{"compound": "RbAu3S2", "space_group": "P-3m1", "method": "r2SCAN+rVV10", "√⟨u²⟩ per Cartesian component for Rb at 298 K [angstrom]": 0.198, "√⟨u²⟩ per Cartesian component for Au at 298 K [angstrom]": 0.170, "√⟨u²⟩ per Cartesian component for S at 298 K [angstrom]": 0.173}
{"compound": "Rb2ThMo3O12", "space_group": "C2/c", "method": "hybrid DFT (HSE06)", "high-frequency relative permittivity": 3.19, "optical refractive index": 1.79, "birefringence magnitude": 0.087, "electronic zero-frequency reflectivity R(0)": 0.080, "electronic part of the polarisability (α_el) [Å³ per formula unit]": 30.0}